Simulation summary

crystal  space group  case  method  surface energy [J/m2]
(010) orthorhombic Al3AgTi2 surface  Cmmm, orthorhombic  12.4 Å thin film  PET-OMat-S (machine-learned potential)  1.73